According to DFT-HSE06, interstitial oxygen near the interface of amorphous Al₂O₃ on (2̄01) β-Ga₂O₃ (4.2 Å into the β-Ga2O3 from interface 1, bonded to 2 O at charge +2, bonded to 3 Ga at charge -2) (remark: one site in one model; its depth differs with its charge; this method missed its lab check; includes rebonding) has a vertical level above valence band of β-Ga2O3 (charge +1 to 0) of 3.34 eV, an E_relax after vertical transition (+1 → 0) of 1.90 eV and a ΔQ (+1/0) of 12.0 amu^½ Å.